Computed values

According to HSE06 ΔSCF, an N atom (bonded to 1 Al at 1.90 Å and 3 Ga at 1.96 to 1.97 Å; 3.5 Å from the defect's centre; 3.5 Å into the Al0.25Ga0.75N from the interface at the N face (000-1) of Al0.25Ga0.75N) at an N dangling bond (backed by three Ga) with S in place of the N (charge 0; 0.5 Å into the Al0.25Ga0.75N from the interface at the N face (000-1) of Al0.25Ga0.75N) in a stack of Al₀.₂₅Ga₀.₇₅N(0001)–Al₂O₃ interface structure (remark: atoms' shifts narrowly missed their lab check; one small model of the interface; the glass has partly ordered) has a core-level N 1s binding-energy shift (relative to the same atom without the defect) of 0.09 eV.
According to GGA-PBEsol, a single Ti adatom at an A step (with a square microfacet) of Mg(0001) (remark: the adatom is metastable, as it's lower once it enters or rearranges the surface) has an energy at the step's foot relative to the terrace of -0.919 eV.